Within r²SCAN on HSE06 geometries, Hf on Si's site next to a vacancy of O in α-quartz SiO2 [P3221] (charge +1, spin 1/2, about C1 symmetry, nucleus: O with 2 Si at 1.58 to 1.64 Å, 1.58 Å from the atom with the most spin) (remark: this charge is never the stable one) is found to have a quadrupolar coupling constant χ of oxygen-17 of -5.03 MHz and a local spin population from Voronoi analysis of 0.074 electrons.